HfTa3CN3 (Pm-3m) / DFT-PBEsol / density of states N(E) averaged over approximately EF ± 0.2 eV: 0.386 states/eV per atom / Voigt–Reuss–Hill shear modulus: 172.1 GPa / Young's modulus E in the Hill approximation: 441.1 GPa / single-crystal elastic constant C11: 713.3 GPa / single-crystal elastic constant C12: 147.5 GPa / single-crystal elastic constant C44: 122.0 GPa
Ti2HfGa5 (I4mm), on the lattice of Sc2HfGa5 / DFT (r2SCAN) / density of states N(E) averaged over approximately EF ± 0.2 eV: 0.564 states/eV per atom